{"formula": "Rh growth on Rh(111) by thermal ALD with alternating pulses of Rh(C2H4)2(acac) and N2H4", "case": "doses: 10 Pa for 2 s then 100 Pa for 10 s, with 5 s purges, acac: acetylacetonate", "xc": "a mean-field microkinetic model on rev-vdW-DF2 (worse than guessing on published processes)", "remark": "this model missed its lab check; the model has no sink for the precursor's carbon, so any that stays limits growth; no growth of Rh, with solid C favoured; that may be false, as this functional puts deposition too far uphill", "net growth per cycle (GPC) of Rh at 100 °C [atoms/nm²]": 0.00}